Calculated properties

With RPBE, we obtain for Ge₂BiSb₃Te₈ (space group Cm) (under an applied pressure of 3 GPa) a calculated E_gap of 0.00 eV.